| Compound | Space group | System | Method | Result |
|---|---|---|---|---|
| CuAu-ordered In<sub>0.5</sub>Ga<sub>0.5</sub>P | - | In interstitial migration, ion charge: 3, path: the easiest that leads in all three directions | r2SCAN on a learned potential's paths | activation energy for migration in all three dimensions 0.95 eV |
| BaPtSi | P213 | (100) surface, ending in Pt over Ba | DFT-r2SCAN | azimuthally averaged tensile surface stress 0.1 N/m |